Calculated properties

[DD-r2SCAN] sphalerite ZnSe, zinc-site silver (Ag_Zn), minimum-energy configuration at every charge state (remark: not checked against measurements): relaxation volume at charge -1, Fermi level at the top of the valence band = 7.1 Å³, relaxation volume ΔV_rel of the -1 charge state, Fermi energy at the conduction band edge = -4.1 Å³, dΔE_f/dε for (001) in-plane biaxial strain (positive in tension), q = -1, εF = 0 at the VBM = -25 meV/%, ∂E_form/∂ε for [110] uniaxial loading with free lateral relaxation, tensile strain positive, charge -1, Fermi energy at the VBM = -12 meV/%
[r2SCAN] gallium zinc oxide (amorphous, 1 Ga per 2 Zn), Zn atom (bonded to 4 O at 1.93 to 2.07 Å), quenched, defect-free, sample ID 7 (remark: such values missed their lab check; a learned potential made the glass): ⁶⁷Zn NMR quadrupolar coupling parameter C_Q = 15.4 MHz, quadrupolar asymmetry parameter ηQ = 0.66
[r2SCAN] rhombohedral perovskite LaAlO3, nitrogen–nitrogen complex (N_O–N_O), charge 0, C1 symmetry, atom: one of the defect's two N, with 1 N, 2 Al and 4 La as neighbours: largest principal self-force constant with all other atoms frozen = 23.7 eV/Å², self-force constant along the middle principal axis with the rest of the lattice frozen = 10.6 eV/Å², on-site force constant along the softest direction (all other atoms fixed) = 8.74 eV/Å²
[LAK on r2SCAN geometries] a-InGaZnO (In:Ga:Zn = 2:1:3), In atom (bonded to 5 O and 1 H; to 6 O without the defect; 2.25 Å from the defect) at an O vacancy holding one H (charge +1; as H on metal; the missing O was bonded to 2 In and 2 Zn; nearest metals Zn at 2.0 Å, In at 2.3 Å, In at 2.3 Å, Zn at 3.0 Å and Zn at 3.1 Å) (remark: such values missed their lab check, which had only other elements; a learned potential made the glass): ¹¹⁵In nuclear quadrupole coupling constant (C_Q) = 261 MHz
[ωB97M-V/SMD//B3LYP-D4] first transition state for NH3-assisted hydrolysis of the Ge–Si bond in GeH2(OH)-SiH3 (SiGe cluster model) in aqueous solution, 3 further explicit waters, etchant at 1 mol/L, direct path with no adduct; at this point: Ge-O forms, Ge-Si breaks and H transfer: WBI(Ge–Si_leaving) = 0.15, IAO-derived charge of the germanium center = 1.12 e, IAO-derived partial atomic charge on the Si being displaced = -0.29 e, Wiberg bond order of the Ge–O bond being formed = 0.68
[ωB97M-V/SMD//B3LYP-D4] TS2 of aqueous HF2⁻/NH4⁺ etching of the Si-N bond in Si(NH2)(OH)2-NHSiH3, a silicon nitride cluster, 3 further explicit waters, etchant at 1 mol/L, its parts already together, associative path; at this point: H transfer: WBI(Si–N_leaving) = 0.54, IAO-derived charge of the silicon center = 1.87 e, IAO-derived partial atomic charge on the N being displaced = -1.04 e
[r2SCAN+rVV10 on rescaled rev-vdW-DF2 geometries] inward diffusion of O at the Si-terminated C49-TiSi2(021) surface, axes a < c < b, the most weakly bound atom of an adsorbed layer of 4.9 O atoms/nm² (4 per cell), with the others left on the surface, from its most stable site on the surface to that up to 2.37 Å deep (remark: not checked against measurements; the real surface would probably be partly covered by its own adatoms): Ea (overall, without ZPE) = 2.35 eV
[r2SCAN] HfSiO4 in I41/amd, Al on Si's site next to Si on Hf's site, in its lowest form at each charge (remark: the supercell may bias an open shell's anisotropy; not checked against measurements): lowest principal elastic dipole moment at charge -2 and EF = Ev (positive sign: defect expands the lattice) = 6.1 eV, P2 (principal elastic dipole components ordered P1 ≤ P2 ≤ P3, positive = expansive), q = -2, EF = E_VBM = 12.7 eV, largest eigenvalue of the defect force-dipole tensor at charge -2, with the Fermi level at the valence band edge (positive when the defect expands the lattice) = 22.7 eV
[ωB97M-V/SMD//B3LYP-D4 with 12 explicit outer waters] aqueous [Mg(C6H4O2)(OH)(H2O)2]⁻ ion, trigonal bipyramidal, singlet, ligand bound by 2 phenolic O; ligand, in any protonation state: catecholate: combined IAO charge of all outer-sphere H2O molecules = -0.38 e
[r2SCAN with a full core hole] indium zinc oxide (amorphous, 1 In per 2 Zn), O atom (neighbours Zn at 1.95 Å (which has 4 O), Zn at 2.03 Å (4 O), Zn at 2.06 Å (4 O), In at 2.18 Å (6 O)), non-defective cell, melt-quench realization 6, spectrum broadened by 1 eV, photon energies calibrated using the experimental ZnO peak (remark: such values missed their lab check; a learned potential made the glass): O K-edge absorption onset at a cross section of 0.25 Mb = 532.05 eV, centroid energy of the O K-edge absorption spectrum between 528 and 548 eV = 538.24 eV, E_peak (O K-edge XAS, peak 1 of 3) = 534.9 eV, O K-edge XAS peak position (peak 2 of 3) = 537.4 eV, oxygen K-edge NEXAFS peak position (3rd peak out of 3) = 542.4 eV
[RPBE on rescaled r2SCAN geometries] Ti2AlN in P63/mmc, interstitial O, under 1 bar of O2, if no compound forms (remark: not checked against measurements; beyond the dilute limit, so only a formal value): base-10 logarithm of the solid solubility of oxygen at 100 °C in atoms per matrix atom = 35.3, base-10 logarithm of the solid solubility of oxygen at 400 °C in atoms per matrix atom = 17.2, base-10 logarithm of the solid solubility of oxygen at 800 °C in atoms per matrix atom = 8.9
[r2SCAN+rVV10 on rev-vdW-DF2 geometries] pristine (010) surface of β-Ga2O3, ordered monolayer of the amine C8H19N (R-NH2 → RNH2*, R = octyl), 2-molecule cell, 2.91 molecules/nm² (remark: this kind of calculation missed its lab check; such changes were mostly too negative; includes a rearrangement of the surface): vacuum level shift ΔE_vac on coating, excluding band bending = -1.64 eV
[HSE06 on r2SCAN geometries] indium zinc oxide (amorphous, 1 In per 3 Zn), Zn atom (bonded to 4 O at 1.88 to 1.96 Å), quenched, defect-free, sample ID 6 (remark: such values missed their lab check; a learned potential made the glass; the sign means little, as η is near 1): ⁶⁷Zn NMR quadrupolar coupling parameter C_Q = -15.3 MHz
[HISS] interstitial H near the interfaces of the ZrO2/SiO2/Si(001) structure, depth 1.0 Å into a-ZrO2 from the second SiO2–ZrO2 interface (interface 3), q = +1: 1 O neighbours, q = -1: 2 Zr neighbours (remark: one site in one model; shallow levels aren't counted; its depth differs with its charge): energetically favored charge state with EF at the VBM of silicon = 1 e, stable charge state with the Fermi level at the conduction band minimum of Si = -1 e
[HSE06 on r2SCAN geometries] a-InGaZnO (In:Ga:Zn = 2:1:2), O atom (bonded to 1 In and 2 Zn; 3.79 Å from the defect) at an O vacancy with one H 3.5 Å away (charge -1; as H on metal; the missing O was bonded to 1 In, 1 Ga and 1 Zn; the metals nearest to the vacant site are Zn at 1.7 Å, In at 1.9 Å, In at 2.4 Å, Zn at 3.3 Å and In at 3.4 Å) (remark: such values missed their lab check; a learned potential made the glass; it may ionize in a larger cell; metals trap two of the electrons, and in HSE06 such forms are almost never as stable as charge +1): oxygen-17 quadrupolar coupling C_Q = 6.19 MHz
[r2SCAN+rVV10] ZrSiO4 with an amorphous structure, one Ar atom, at one cell's bottleneck, in a ring of 3 Zr, 4 Si and 7 O atoms, centred 1.46 Å from the nearest atom of the undisturbed glass, closest contact Ar to O 2.47 Å, at the transition state (remark: a learned potential made the glass; bonds of the glass change): guest harm. vib. freq. (highest, glass fixed) = 330 cm⁻¹, 2nd largest harmonic wavenumber of the guest species with the host immobilized = 230 cm⁻¹
[ωB97M-V//r2SCAN+rVV10] EtSH adsorbed on bare amorphous Al2O3, coverage 0.90 per nm², reacted: split into C2H5S (on Al) and H (on O), 1 S-H bond opened (remark: not checked against measurements; one small patch, and a learned potential made the glass; other products may be lower): reactive adsorption energy from the gas (negative if exothermic) = -1.78 eV
[rev-vdW-DF2] solid Hf(C8H16NO)4 (C8H16NO has SMILES CC(C)N=C([O-])C(C)(C)C), molecular crystal, space group Cc, 2 formula units per primitive cell, hypothetical packing copied from the Zr analogue (remark: this method missed its lab check on differences between like compounds; probably too high, as the crystal has no thermal expansion or disorder): sublimation entropy ΔS_sub at 298 K and 1 bar = 251 J/(mol K)
[DD-PBE0 on HSE06 geometries] rutile SnO2, oxygen-site sulfur (S_O), charge +1, spin 1/2, about C2v symmetry, nucleus: O with 3 Sn at 2.07 to 2.08 Å, 2.9 Å from the atom with the most spin, mean of 4 alike (remark: this charge is never the stable one): Fermi contact hyperfine coupling a_iso of ¹⁷O = -3.09 MHz, ¹⁷O dipolar hyperfine coupling T (A∥ = a_iso + 2T) = -4.20 MHz, electric quadrupole interaction constant eQV_zz/h of O-17 = 6.22 MHz, Voronoi atomic spin population ρ = 0.022 electrons
[harmonic transition-state theory on rev-vdW-DF2] surface reaction BHOC(CH3)(CHC(CH3)(O))_ads → acac_ads + BH_ads on Rh(100), acac: acetylacetonate (remark: this method missed its lab check on barriers; a lower path, on which other bonds change too, may exist; the barrier may be far too high, as the path may not begin at the reactant's lowest pose; further bonds break past the saddle): log10 of the reverse rate constant in s⁻¹ at 300 °C, per site at unit coverages = 2.8
[r2SCAN+rVV10] parallel bilayer of CdI2-type ZnBr2 on HfSe2 in AbC BcA stacking, registry given bottom first, anions in caps, strained to a shared lattice constant a (remark: not checked against measurements): energy difference ΔE from the AbC AbC configuration = 8.23 meV per unit cell, vertical separation between the closest atomic planes of neighboring layers = 3.284 Å, out-of-plane potential difference (top minus bottom, in vacuum) = 49.1 mV, interlayer breathing mode of rigid layers = 27.1 cm⁻¹, transferred electron density Δn (bottom layer → top layer) = -1.22 ×10¹² cm⁻²
[ωB97M-V//r2SCAN+rVV10] chlorinated (-111)-oriented slab of monoclinic HfO2 with 9.2 × 10¹⁴ chlorine atoms per cm², reaction Hf(CNCH3)* + 4 Cl* → Hf vacancy + HfCl4(CNCH3)(g) at a top Hf atom (originally bonded to 4 O and 3 Cl), 1.31 nm² surface cell (remark: not checked against measurements; includes the strain of a crowded layer; may include a rearrangement of the surface): E_des of the etch product = 2.38 eV
[rev-vdW-DF2] SiH2I2 on silicon-terminated tetragonal WSi2(112) with a pre-existing CH coverage of 6.4 per nm², surface cell area 1.24 nm² (remark: the surface itself rearranges): net charge of the adsorbed species by Bader analysis = 0.05 e, adsorption-induced work function change = -0.21 eV, highest adsorbate normal-mode frequency (harmonic approximation) = 2191 cm⁻¹
[r2SCAN on HSE06 geometries] wurtzite GaN in P63mc, Mn on Ga's site next to S on N's site, charge +1, spin 2, about Cs symmetry, nucleus: Ga with 4 N at 1.94 to 1.98 Å, 3.13 Å from the atom with the most spin, mean of 2 alike (remark: the sign means little, as η is near 1): e²qQ/h for ⁶⁹Ga = 8.01 MHz